First-principles data

Q: What does r²SCAN+rVV10 give for MoCl5 adsorbed on a full inhibitor layer of (dimethylamino)trimethylsilane (bound by SiMe3(NMe2) → SiC5H14N* + ½ H2; 2.0 per nm²) on bare tungsten(110) (surface cell area 1.48 nm²) (remark: the inhibitors move aside, over an unknown barrier)?
A: The shortest distance from the molecule's Cl to the surface's W is 2.46 Å, the shortest distance from the molecule's Mo to the surface's W is 2.65 Å, the height of the precursor's Mo above the undisturbed layer's top heavy atom is -2.6 Å and the net Bader charge of the adsorbed molecule is -2.02 e.